Calculated properties

Within DFT (r2SCAN), InFe2Tm (Fm-3m) (remark: doubtful) is found to have a ΔEf of 0.24 eV/atom. SnCdMg2Se4 (Pmm2) was studied in vdW-DF, where its ΔEf equals -0.63 eV/atom. SnTiPbBaO6 (Ama2) was studied in DFT (PBE), where its ΔEf equals -2.24 eV/atom. Within PBE+D3(BJ), AuInBr2 (P3m1) is found to have a ΔEf of -0.33 eV/atom. Within AM05, CrVO4 (Pmn21) (remark: doubtful: it includes the strain energy of another functional's geometry) is found to have a ΔEf of -2.14 eV/atom. NiCuFe2 (R-3m) was studied in DFT (PBEsol), where its ΔEf equals 0.09 eV/atom. Within DFT-LDA, SiSn (Pm-3m) (remark: doubtful: it includes the strain energy of another functional's geometry) is found to have a ΔEf of 0.41 eV/atom. WSSe (P3m1) was studied in PBE+D3(BJ), where its ΔEf equals -0.74 eV/atom.